Computed values

Formula  Symmetry  System  Theory  Result
alpha-cristobalite SiO2  -  +2.4% uniaxial strain along [100]  BKS (force field)  strain energy 1.501 meV/atom; uniaxial normal stress (compression negative) 1.473 GPa
WS2  -  two-dimensional crystal, +4.8% biaxial strain in its plane  Stillinger-Weber (force field)  strain energy 55.86 meV/atom; average in-plane stress σ_2D (+ tensile, − compressive) 5.947 N/m
NaAlAsI  Fmmm  -0.5% biaxial strain in the (010) plane  MACE-MPA-0+D3(BJ) (machine-learned potential)  strain energy 0.305 meV/atom; mean in-plane normal stress in the tension-positive convention -0.375 GPa
TiSSe  -  two-dimensional crystal, +3% uniaxial strain in its plane, at right angles to a shortest lattice vector, other dimensions held  r2SCAN  strain energy 5.858 meV/atom; 2D uniaxial stress σ (positive in tension) 2.129 N/m
rhombohedral Al4C3  R-3m  +1.5% biaxial strain in the (0001) plane  PET-OMAD-S (machine-learned potential)  strain energy 6.579 meV/atom; mean in-plane normal stress in the tension-positive convention 5.902 GPa
Ba2S3  I41md  +4.5% uniaxial strain along [001], other dimensions held  SevenNet-0+D3(BJ) (machine-learned potential)  strain energy 11.03 meV/atom; uniaxial normal stress (compression negative) 2.515 GPa
rhombohedral Cu3TeS3Cl  R3m, no. 160  +1% biaxial strain in the (11-20) plane, other dimensions held  PBE  strain energy 1.566 meV/atom; mean in-plane normal stress in the tension-positive convention 1.185 GPa
InGaPAs  Pmm2  +1.5% biaxial strain in the (001) plane  LDA  strain energy 3.331 meV/atom; mean in-plane normal stress in the tension-positive convention 1.501 GPa
Ge5Si9  C2  -0.8% biaxial strain in the (001) plane  MACE-MPA-0 (machine-learned potential)  strain energy 1.229 meV/atom; mean in-plane normal stress in the tension-positive convention -1.161 GPa
cubic BaTiO3  Pm-3m  +1% uniaxial strain along [111]  r2SCAN  strain energy 1.156 meV/atom; uniaxial normal stress (compression negative) 3.175 GPa
rhombohedral Ge7Si3  R3m, no. 160  -0.5% biaxial strain in the (11-20) plane  GFN1-xTB (tight binding)  strain energy 0.527 meV/atom; mean in-plane normal stress in the tension-positive convention -0.709 GPa
tetragonal Ba3ZrTi2O9  P4mm, no. 99  +1% uniaxial strain along [001], other dimensions held  PBEsol  strain energy 0.649 meV/atom; uniaxial normal stress (compression negative) 1.665 GPa